Simulation summary

## CrSbSe in #198, neutral Sb-on-Se antisite, 24-site supercell
TASK results
total magnetization of the cell: 25 Bohr magnetons
maximum spin magnetic moment on a single atom: 3.590 Bohr magnetons